Simulation summary

Formula	System	Method	Remark	Bond length d(N-N) [Å]	Highest harmonic LVM wavenumber of the defect in a rigid host [1/cm]	Mean QTAIM charge of those N atoms [e]
interstitial molecular N2 in amorphous indium gallium oxide (In:Ga = 3:1)	charge 0, as an N2 molecule, with N bonded to no metal, and N bonded to In at 2.51 Å	r2SCAN	a learned potential made the glass	1.097	2351	-0.06
an interstitial N2 molecule in amorphous In-Ga-Zn oxide (In:Ga:Zn = 5:1:3)	charge 0, as an N2 molecule, with N bonded to Zn at 2.24 Å, and N bonded to no metal	r2SCAN	a learned potential made the glass	1.100	2317	-0.07
interstitial N2 in amorphous InGaZnO_x (In:Ga:Zn = 1:3:2)	0 charge state, N2 molecule, neither N coordinated to a metal cation	r2SCAN	a learned potential made the glass	1.095	2375	-0.05
interstitial molecular N2 in amorphous indium zinc oxide (In:Zn = 5:1)	0 charge state, N2 molecule, neither N coordinated to a metal cation	r2SCAN	a learned potential made the glass	1.095	2382	-0.04
interstitial molecular N2 in amorphous gallium zinc oxide (Ga:Zn = 2:1)	0 charge state, N2 molecule, neither N coordinated to a metal cation	r2SCAN	a learned potential made the glass	1.093	2415	-0.02
an interstitial N2 molecule in amorphous In-Ga oxide (In:Ga = 1:1)	charge 0, as an N2 molecule, with N bonded to no metal, and N bonded to no metal	r2SCAN	a learned potential made the glass	1.093	2403	-0.04
an interstitial N2 molecule in amorphous In-Ga-Zn oxide (In:Ga:Zn = 10:1:1)	charge 0, as an N2 molecule, with N bonded to no metal, and N bonded to Zn at 2.32 Å	r2SCAN	a learned potential made the glass	1.097	2337	-0.07